Computed values

WNi3Cu2 [P21/m] was studied in DFT (r2SCAN), where its formation energy from the elements equals -0.03 eV/atom. triclinic V4Si4O13 [P-1] was studied in r2SCAN+U, where its formation energy from the elements equals -2.73 eV/atom. Pb2TiO6 [P42/mnm] was studied in r2SCAN+rVV10, where its formation energy from the elements equals -1.77 eV/atom. hexagonal Ir3FeU2 [P6_3/mmc] was studied in DFT (r2SCAN), where its formation energy from the elements equals -0.60 eV/atom. Within r2SCAN+rVV10, triclinic W2Al2O9 [P-1] (spin polarisation off) is found to have a formation energy from the elements of -2.58 eV/atom. Within DFT (r2SCAN), orthorhombic CrTiSi2 [Cmce] is found to have a formation energy from the elements of -0.49 eV/atom. trigonal ZnSb2Te4 [P-3m1] was studied in HSEsol, where its formation energy from the elements equals -0.22 eV/atom. TiNb2Al [F-43m] was studied in DFT (r2SCAN), where its formation energy from the elements equals -0.20 eV/atom.